Computed values

The reaction Al(CH3)3(g) → Al(CH3)2* + CH3* (dissociative adsorption) at the two atoms of one dimer (bare As and bare As) on clean β2(2×4) reconstruction of GaAs(001) (dimer in the top layer, surface cell of 2.55 nm²) was studied in r²SCAN+rVV10, where its new Al-As bond length in the product equals 2.49 angstrom and its new C-As bond length in the product equals 1.96 angstrom.